VW in Cmmm, (041) surface
functional: PBEsol
γ_surf: 3.62 J/m^2

Ga4NbO8 in C2/m, (10-1) surface
functional: r²SCAN
γ_surf: 0.87 J/m^2

Na5LiB6O12 in C2, (11-2) surface
functional: r²SCAN
γ_surf: 0.32 J/m^2

trigonal SrMg2N2 in P-3m1, No. 164, (01-11) surface plane
functional: r²SCAN
γ_surf: 0.84 J/m^2

cubic LiNb6Ir in Pm-3, No. 200, (210) surface plane
functional: r²SCAN
γ_surf: 2.44 J/m^2

trigonal Pd2In2Ga in P-3m1, No. 164, (0001) surface plane
functional: r²SCAN
γ_surf: 1.04 J/m^2

orthorhombic Ga2AlN3 in Imm2, No. 44, (010) surface plane
functional: r²SCAN
γ_surf: 2.04 J/m^2

monoclinic CaCuZnTa2N5 in Cc, No. 9, (110) surface plane
functional: r²SCAN
remark: may be polar
γ_surf: 1.40 J/m^2

trigonal Zn(OH)2·H2O in P31c, No. 159, (10-10) surface plane
functional: r²SCAN
γ_surf: 0.26 J/m^2

rhombohedral Hg3UO6 in R-3, No. 148, (10-10) surface plane
functional: r²SCAN
γ_surf: 0.41 J/m^2

TiNb2 in P-3m1, (01-11) surface
functional: r²SCAN+rVV10
γ_surf: 2.40 J/m^2

trigonal Ni4V2O9 in P-3c1, No. 165, (10-12) surface plane
functional: r²SCAN+U
γ_surf: 1.24 J/m^2

FeNbO4 in C2/m, (40-1) surface
functional: r²SCAN+U
γ_surf: 0.79 J/m^2

Bi2OF4 in P-1, (010) surface
functional: r²SCAN+rVV10
γ_surf: 0.42 J/m^2

monoclinic CaCo2O4 in P2_1/m, No. 11, (101) surface plane, NM calculation
functional: r²SCAN+rVV10
γ_surf: 1.77 J/m^2

tetragonal MgSb2 in I4_122, No. 98, (211) surface plane
functional: r²SCAN+rVV10
remark: may be polar
γ_surf: 0.61 J/m^2

Rb4Hf4Ge3O16 in Pba2, (001) surface
functional: r²SCAN
remark: may be polar
γ_surf: 0.77 J/m^2

trigonal Cd5P2I4 in P31m, No. 157, (10-11) surface plane
functional: r²SCAN+rVV10
γ_surf: 0.34 J/m^2

CdZnGe2P4 in I-4, (102) surface
functional: r²SCAN
γ_surf: 0.82 J/m^2

orthorhombic Cs2CdGeTe4 in Fddd, No. 70, (001) surface plane
functional: r²SCAN+rVV10
γ_surf: 0.12 J/m^2

monoclinic Dy6CdTiO12 in Cm, No. 8, (010) surface plane
functional: r²SCAN
γ_surf: 1.38 J/m^2

tetragonal CuGaSi2As4 in I-4, No. 82, (213) surface plane
functional: r²SCAN+rVV10
remark: perhaps lowered by a distortion
γ_surf: 1.03 J/m^2

triclinic Cs6Ta5ReOCl2F32 in P1, No. 1, (10-1) surface plane
functional: r²SCAN+rVV10
γ_surf: 0.18 J/m^2

monoclinic Cs2TlAs4P3 in Cc, No. 9, (010) surface plane
functional: r²SCAN+rVV10
γ_surf: 0.23 J/m^2

monoclinic TlBi2SbTe2I6 in C2, No. 5, (100) surface plane
functional: r²SCAN+rVV10
γ_surf: 0.21 J/m^2

MgMo3Te4I4 in R3m, (01-15) surface
functional: r²SCAN+rVV10
remark: may be polar
γ_surf: 0.42 J/m^2

cubic Mo6IrSi in Pm-3, No. 200, (110) surface plane
functional: PBEsol
γ_surf: 3.24 J/m^2

monoclinic Nb2Cr2C3 in C2/m, No. 12, (101) surface plane
functional: r²SCAN
γ_surf: 2.04 J/m^2

AgHgInS3 in C2221, (110) surface
functional: r²SCAN+rVV10
γ_surf: 0.38 J/m^2

Ac4As3 in Pm-3m, (310) surface
functional: r²SCAN+rVV10
γ_surf: 0.91 J/m^2

orthorhombic Fe5CoB2 in Pmn2_1, No. 31, (101) surface plane
functional: r²SCAN
γ_surf: 2.51 J/m^2

monoclinic LuS2 in C2/m, No. 12, (10-1) surface plane
functional: r²SCAN+rVV10
γ_surf: 0.48 J/m^2